First-principles data

The Si(Ga)-V(O) associate in IGZO (P2/m) (ordered-cation cell, O site, neighbours 2 Ga + 2 Zn, d_avg = 1.99 Å, M = 1 μB (q = +2), M = 0 μB (q = +1), metastable at q = +2) was studied in hybrid DFT (HSE06) (remark: one charge is never the lowest (negative U); the pair isn't bound at some charges), where its configuration-coordinate difference ΔQ between the q = +2 and q = +1 equilibrium geometries equals 4.98 amu^½ Å and its largest atomic displacement between the +2 and +1 charge states equals 0.30 Å.